[HSE] V_O + Cl near the interface of a-Al2O3 on a-InGa3Zn2O8, at a depth of 0.7 Å in amorphous Al2O3 from interface 1 (remark: one site in one model; shallow levels aren't counted): only stable charge state within the gap of amorphous InGa3Zn2O8 = 1 e
[r²SCAN] Al substituting for Ga, with H added, near the a-HfO2/a-InGa3Zn2O8 interface, at a depth of 3.0 Å in amorphous InGa3Zn2O8 from interface 1 (remark: one site in one model; shallow levels aren't counted): only stable charge state within the gap of amorphous InGa3Zn2O8 = 1 e